r2SCAN with a full core hole predicts that an O atom (neighbours Ga at 1.82 Å (which has 5 O), Ga at 1.89 Å (4 O), In at 2.09 Å (5 O)) in low-density non-crystalline InGaZnO4 (mass density 5.24 g/cm³) (defect-free melt-quenched model 7, after rearrangement to a lower-energy configuration, 1 eV broadening, energies calibrated against the measured peak of ZnO) (remark: not checked against measurements; a learned potential made the glass) has an O K-edge absorption cross section at the 1st of 2 peaks of 0.82 Mb and a σ_peak (O K-edge, 2nd of 2 peaks) of 1.29 Mb.